Within r2SCAN-L, the $\mathrm{Li_{Ti}}$ defect in C54 TiSi$_2$ (Fddd) (12.5% Li) is found to have a near-Fermi-level density of states (DOS, window half-width ≈ 0.4 eV) of 0.390 states/eV per atom.
Within PBEsol, the $\mathrm{Cu_{Rh}}$ defect (site 1 of 2) in orthorhombic NbRh (Pmma) (1 in 12) is found to have a near-Fermi-level density of states (DOS, window half-width ≈ 0.4 eV) of 0.865 states/eV per atom.
Within PBEsol, Al substituting for Ge (site 1 of 3) in Sr2Ir3CuGe4 (C222) (1 in 12) is found to have a near-Fermi-level density of states (DOS, window half-width ≈ 0.4 eV) of 0.565 states/eV per atom.
Within r2SCAN, the $\mathrm{In_{Zn}}$ defect in tetragonal AgZn$_2$MnS$_4$ (I$\bar{4}$2m) (1 in 8) is found to have a near-Fermi-level density of states (DOS, window half-width ≈ 0.4 eV) of 0.272 states/eV per atom, a spin polarisation near the Fermi level of 95.17 %, a net magnetic moment of the simulation cell (spin only) of 17 Bohr magnetons and a highest spin magnetic moment among all atomic sites of 4.068 Bohr magnetons.
Within PBEsol, the $\mathrm{V_{Rh}}^{×}$ defect (site 2 of 3) in orthorhombic W$_3$Rh$_5$ (Amm2) (32-atom cell) is found to have a near-Fermi-level density of states (DOS, window half-width ≈ 0.4 eV) of 0.780 states/eV per atom.
Within AM05, a neutral La-on-Mg antisite in MgLaPd (P-62m) (27-atom cell) is found to have a near-Fermi-level density of states (DOS, window half-width ≈ 0.4 eV) of 0.775 states/eV per atom.
Within r2SCAN, the $\mathrm{Zn_{i}}^{×}$ defect in triclinic Sr$_3$Zn$_8$Ga$_3$ (P$\bar{1}$) (28-atom cell) is found to have a near-Fermi-level density of states (DOS, window half-width ≈ 0.4 eV) of 0.367 states/eV per atom.
Within HSE06, tetragonal MnFe$_6$PtNi$_2$ (P4mm) is found to have a near-Fermi-level density of states (DOS, window half-width ≈ 0.4 eV) of 0.417 states/eV per atom, a spin polarisation near the Fermi level of -45.76 % and a highest spin magnetic moment among all atomic sites of 3.962 Bohr magnetons.
A neutral Bi vacancy in CaBi (P4/mmm) (32-atom cell) was studied in HSE06, where its near-Fermi-level density of states (DOS, window half-width ≈ 0.4 eV) equals 0.283 states/eV per atom.
Within r2SCAN+rVV10, the $\mathrm{Ag_{i}}^{×}$ defect in rhombohedral AuAg$_{12}$Sn$_6$ (R$\bar{3}$) (38-atom cell) is found to have a near-Fermi-level density of states (DOS, window half-width ≈ 0.4 eV) of 0.278 states/eV per atom.
The $\mathrm{La_{Nb}}$ defect (next to 5 Au and 9 Nb) in tetragonal Nb$_3$Au$_2$ (I4/mmm) (1 in 15) was studied in PBEsol, where its near-Fermi-level density of states (DOS, window half-width ≈ 0.4 eV) equals 0.693 states/eV per atom.
hexagonal YRh$_2$Zn$_3$ (P6/mmm) was studied in LDA, where its near-Fermi-level density of states (DOS, window half-width ≈ 0.4 eV) equals 0.647 states/eV per atom.
rhombohedral MgTi$_2$C (R$\bar{3}$m) was studied in TM, where its near-Fermi-level density of states (DOS, window half-width ≈ 0.4 eV) equals 0.576 states/eV per atom.
The $\mathrm{B_{C}}$ defect in tetragonal CaFeCoC$_2$ (I$\bar{4}$m2) (25% B) was studied in AM05, where its near-Fermi-level density of states (DOS, window half-width ≈ 0.4 eV) equals 0.389 states/eV per atom.
monoclinic Ta$_3$MoAs$_3$P (Cm) was studied in rev-vdW-DF2, where its near-Fermi-level density of states (DOS, window half-width ≈ 0.4 eV) equals 0.378 states/eV per atom.
Within r2SCAN, ZrTa2Si2 (P4/mbm) is found to have a near-Fermi-level density of states (DOS, window half-width ≈ 0.4 eV) of 0.288 states/eV per atom.
The $\mathrm{V_{Se}}^{×}$ defect (next to 1 Ga and 3 Mn) in tetragonal CuMn$_4$GaSe$_8$ (I$\bar{4}$m2) (28-atom cell) was studied in r2SCAN+rVV10, where its near-Fermi-level density of states (DOS, window half-width ≈ 0.4 eV) equals 0.350 states/eV per atom, its spin polarisation near the Fermi level equals 97.69 %, its net magnetic moment of the simulation cell (spin only) equals 32 Bohr magnetons and its highest spin magnetic moment among all atomic sites equals 4.137 Bohr magnetons.
Na substituting for Zr in ZrTiSn (P4/nmm) (1 in 8) was studied in PBEsol, where its near-Fermi-level density of states (DOS, window half-width ≈ 0.4 eV) equals 0.986 states/eV per atom.
The $\mathrm{Pd_{Mg}}^{×}$ defect in rhombohedral MgTi$_2$Pd$_4$Zn (R$\bar{3}$m) (32-atom cell) was studied in HSE06, where its near-Fermi-level density of states (DOS, window half-width ≈ 0.4 eV) equals 0.613 states/eV per atom.
D03 Fe3Ga (Fm-3m) was studied in optPBE-vdW, where its near-Fermi-level density of states (DOS, window half-width ≈ 0.4 eV) equals 1.014 states/eV per atom, its spin polarisation near the Fermi level equals -37.80 % and its highest spin magnetic moment among all atomic sites equals 2.394 Bohr magnetons. As measured, Fe3Ga (Fm-3m) has an ordered moment of 2.18 μB (for Fe, 298 K, site D).
The $\mathrm{Pd_{Ti}}$ defect in rocksalt TiN (12.5% Pd) was studied in AM05, where its near-Fermi-level density of states (DOS, window half-width ≈ 0.4 eV) equals 0.578 states/eV per atom.
Within r2SCAN, the $\mathrm{In_{Al}}$ defect (next to 12 Al) in rhombohedral Cu$_2$Al$_5$ (R$\bar{3}$m) (1 in 35) is found to have a near-Fermi-level density of states (DOS, window half-width ≈ 0.4 eV) of 0.330 states/eV per atom.
Within HSE06, a neutral Mo-on-Ir antisite (site 2 of 3) in Mo2CrIr5 (Amm2) (32-atom cell) is found to have a near-Fermi-level density of states (DOS, window half-width ≈ 0.4 eV) of 0.492 states/eV per atom.
Within r2SCAN, the $\mathrm{Y_{Ti}}$ defect (15-fold site) in hexagonal Ti$_5$Sn$_3$ (P6$_3$/mcm) (1 in 20) is found to have a near-Fermi-level density of states (DOS, window half-width ≈ 0.4 eV) of 0.817 states/eV per atom.
A neutral Ti-on-In antisite in Ti3InO (Cmcm) (30-atom cell) was studied in PBEsol, where its near-Fermi-level density of states (DOS, window half-width ≈ 0.4 eV) equals 0.738 states/eV per atom.
Within PBEsol, the $\mathrm{V_{Zn}}^{×}$ defect (4-fold site) in tetragonal BaZn$_3$Ga (I4mm) (25-atom cell) is found to have a near-Fermi-level density of states (DOS, window half-width ≈ 0.4 eV) of 0.556 states/eV per atom.
orthorhombic Cu$_5$Ge (Cmmm) was studied in HSE06, where its near-Fermi-level density of states (DOS, window half-width ≈ 0.4 eV) equals 0.246 states/eV per atom.
The $\mathrm{Ga_{In}}$ defect in trigonal Mg$_6$PtIn$_2$ (P31m) (1 in 12) was studied in rev-vdW-DF2, where its near-Fermi-level density of states (DOS, window half-width ≈ 0.4 eV) equals 0.347 states/eV per atom.
Within HSE03, V substituting for Mo in MoCuAl4 (P4/mmm) (1 in 4) is found to have a near-Fermi-level density of states (DOS, window half-width ≈ 0.4 eV) of 0.419 states/eV per atom, a spin polarisation near the Fermi level of 5.23 % and a highest spin magnetic moment among all atomic sites of 2.549 Bohr magnetons.
Within r2SCAN, a neutral Al vacancy (site 1 of 4) in In2Al4N3P3 (P1) (24-atom cell) is found to have a near-Fermi-level density of states (DOS, window half-width ≈ 0.4 eV) of 0.116 states/eV per atom.
Within PBEsol, the $\mathrm{Au_{Pt}}$ defect in monoclinic Fe$_6$PtNi$_2$ (C2/m) (1 in 4) is found to have a near-Fermi-level density of states (DOS, window half-width ≈ 0.4 eV) of 1.012 states/eV per atom, a spin polarisation near the Fermi level of -21.75 %, a net magnetic moment of the simulation cell (spin only) of 66.9 Bohr magnetons and a highest spin magnetic moment among all atomic sites of 2.632 Bohr magnetons.
The $\mathrm{Mo_{Co}}^{×}$ defect in orthorhombic Mo$_4$Co$_3$ (Cmmm) (28-atom cell) was studied in r2SCAN, where its near-Fermi-level density of states (DOS, window half-width ≈ 0.4 eV) equals 1.002 states/eV per atom.